{"formula": "ferroelectric o-phase (Pca21) Hf0.5Zr0.5O2 (001) layer between two grounded W (110) contacts", "case": "8 cation planes thick, ordered alloy, bcc W strained to fit the film, abrupt single-domain model, polarization counted from cubic fluorite, with Sc in place of all the outermost cations and 1/2 O removed for each outermost cation at its top interface", "xc": "RPBE on r2SCAN+rVV10 geometries", "remark": "not checked against measurements; such voltages were far off in lab checks, mostly with the wrong sign", "(φ_n^top − φ_n^bottom)/e at zero displacement field [V]": -0.10}
{"formula": "a shorted capacitor of wurtzite Al0.67Sc0.33N (0001) on Pt(111) and under Ti(0001)", "case": "8 cation planes thick, ordered alloy with zigzag chains of the rarer cation, fcc Pt and hcp Ti strained to fit the film, single domain", "xc": "PBEsol on r2SCAN+rVV10 geometries", "remark": "not checked against measurements; an electrode reconstructed; an interface reacted; such voltages were far off in lab checks, mostly with the wrong sign", "(φ_n^top − φ_n^bottom)/e at zero displacement field [V]": -0.82}
{"formula": "short-circuited Pt(111)/wurtzite AlN(0001)/Pt(111) capacitor", "case": "8 cation planes thick, fcc Pt strained to fit the film, abrupt single-domain model, with 1/3 N removed and 1/3 O added for each outermost cation at its top interface", "xc": "PBEsol on r2SCAN+rVV10 geometries", "remark": "not checked against measurements; an electrode reconstructed; such voltages were far off in lab checks, mostly with the wrong sign", "(φ_n^top − φ_n^bottom)/e at zero displacement field [V]": -0.42}
{"formula": "orthorhombic (Pca2_1) Hf0.5Zr0.5O2(001) ferroelectric capacitor with Ta-terminated TaN(111) electrodes at zero bias", "case": "8 cation planes thick, ordered alloy, rock-salt TaN strained to fit the film, abrupt single-domain model, polarization counted from cubic fluorite, with 1/2 O removed and 1/2 F added for each outermost cation at its top interface", "xc": "r2SCAN+rVV10", "remark": "not checked against measurements; an electrode reconstructed; such voltages were far off in lab checks, mostly with the wrong sign", "(φ_n^top − φ_n^bottom)/e at zero displacement field [V]": 0.07}
{"formula": "polar tetragonal (P4mm) PbZr0.5Ti0.5O3(001) slab between the (001) faces of two short-circuited chromium electrodes", "case": "16 cation planes thick, ending in (Zr,Ti)O2 below and PbO above, ordered alloy, bcc Cr strained to fit the film, abrupt single-domain model", "xc": "r2SCAN+rVV10", "remark": "not checked against measurements; sensitive to spin; carriers spilled into the film in r2SCAN+rVV10, so barriers and fields reflect a pinned band edge, not the interface; electrons in the film probably pin an interface's barrier; such voltages were far off in lab checks, mostly with the wrong sign", "(φ_n^top − φ_n^bottom)/e at zero displacement field [V]": 0.03}
{"formula": "ferroelectric o-phase (Pca21) ZrO2 (001) layer between two grounded W (110) contacts", "case": "8 cation planes thick, bcc W strained to fit the film, abrupt single-domain model, polarization counted from cubic fluorite, with 1/2 O removed and 1/2 N added for each outermost cation at its top interface", "xc": "LDA on r2SCAN+rVV10 geometries", "remark": "not checked against measurements; such voltages were far off in lab checks, mostly with the wrong sign", "(φ_n^top − φ_n^bottom)/e at zero displacement field [V]": -0.28}